LDA predicts that the N_O defect (site 4 of 5) in rhombohedral MgO5Zn4 [R3m] (6.67% N doping) (remark: doubtful: the moment doesn't fit the electron count, so bands are partly filled on this k-mesh) has a total magnetization of the cell of 0.741 μB and a largest atomic spin magnetic moment of 0.318 μB.

PBEsol predicts that the neutral Pb_S defect (next to 6 Pb) in trigonal BaPb2S3 [P-3m1] (24 atoms per supercell) (remark: doubtful: the moment doesn't fit the electron count, so bands are partly filled on this k-mesh) has a total magnetization of the cell of 1.667 μB and a largest atomic spin magnetic moment of 0.201 μB.

r²SCAN gives the Hf_Ag defect (4-fold site) in tetragonal Ag6O8SSi [I4_1/amd] (1 of 12 replaced) (remark: doubtful) a total magnetization of the cell of 0.333 μB and a largest atomic spin magnetic moment of 0.021 μB.

r²SCAN gives Na substituting for Nb in Sr2AlNbO6 [Fm-3m] (1 in 4) a total magnetization of the cell of 3.999 μB and a largest atomic spin magnetic moment of 0.380 μB.